DFT results

r2SCAN+rVV10//rev-vdW-DF2 predicts that the elementary step Mo(NH₂)(CO)₅* → Mo(NH₂)(CO)₄* + CO* on the Mo/N termination of β-Mo₂N(001) (remark: the same calculation in rev-vdW-DF2 missed its lab check; only an estimate, as no saddle converged) has a reaction barrier measured from the adsorbed reactant of 0.10 eV. RPBE//rev-vdW-DF2 predicts that the reaction Al(CH3)3Br* → Al(CH3)2Br* + CH3* on Al-terminated D023-ZrAl3(110) (remark: further bonds break past the saddle) has a reaction barrier measured from the adsorbed reactant of 0.35 eV.